r2SCAN+rVV10 gives the band of the Si-O stretch of OH bonded to Si (mixed with the bend of OH bonded to Si; motion of the slab's own bonds; the higher in wavenumber of 2 such; 2 modes per cell) at the reacting site after the step O-H* + Si(nPr)(OMe)3 → O-Si(OMe)3* + C3H8 on SiO<sub>2</sub> (amorphous, surface OH: 4.1 nm⁻²) (computational cell 1.5 nm² in area) (remark: one small patch, and a learned potential made the glass; the product may have lower forms) a mean length of the stretching bonds of 1.607 Å, a Cartesian force constant between the bond's two atoms (along the bond) of 29.5 eV/Å² and a share of the named motion in the band of 57 %.